Calculated properties

Q: What does DFT-PBEsol give for Ti₂Ga [No. 71]?
A: The electrical resistivity at 300 K is 25.8 μΩ·cm.

Q: What does DFT (r2SCAN) give for BaAgAl₂Si [No. 44]?
A: The electrical resistivity at 300 K is 24.1 μΩ·cm.

Q: What does DFT-PBEsol give for Zr₂Ru₃In [No. 123] (same cell size and shape as Ta₂Ru₃In)?
A: The electrical resistivity at 300 K is 7.1 μΩ·cm.

Task: estimate the DFT-PBEsol result for NbMoCo₂ [No. 65].
Answer: electrical resistivity at 300 K 14.4 μΩ·cm

Q: What does DFT-PBEsol give for ZrVRu₂ [No. 225]?
A: The electrical resistivity at 300 K is 76.1 μΩ·cm.

Q: What does DFT-PBEsol give for Ta₂TiN₃ [No. 194]?
A: The electrical resistivity at 300 K is 39.9 μΩ·cm.

Task: estimate the DFT-PBEsol result for AgLaCuGa₂ [No. 119] (same cell size and shape as MgLaCuGa₂).
Answer: electrical resistivity at 300 K 35.8 μΩ·cm

Q: What does DFT-PBEsol give for TiAlTa₂C₄ [No. 10]?
A: The electrical resistivity at 300 K is 16.5 μΩ·cm.

Task: estimate the DFT-PBEsol result for Ru₃Rh [No. 25].
Answer: electrical resistivity at 300 K 8.6 μΩ·cm

Task: estimate the DFT-PBEsol result for TaTi₅C₆ [No. 164].
Answer: electrical resistivity at 300 K 19.3 μΩ·cm

Task: estimate the DFT-PBEsol result for ZrAuZn₂ [No. 225] (remark: doubtful: two programs disagree under PBEsol).
Answer: electrical resistivity at 300 K 51.2 μΩ·cm

Q: What does DFT (r2SCAN) give for CaLaN₄ [No. 5]?
A: The electrical resistivity at 300 K is 23.7 μΩ·cm.

Q: What does DFT-PBEsol give for L11 PtPd [No. 166]?
A: The electrical resistivity at 300 K is 8.1 μΩ·cm.

Task: estimate the DFT (r2SCAN) result for TiAgInSn [No. 47].
Answer: electrical resistivity at 300 K 20.2 μΩ·cm

Q: What does DFT (r2SCAN) give for HfAuZn2 [F-43m]?
A: The electrical resistivity at 300 K is 30.3 μΩ·cm.

Q: What does DFT-PBEsol give for CaPtGaAl₂ [No. 107]?
A: The electrical resistivity at 300 K is 12.4 μΩ·cm.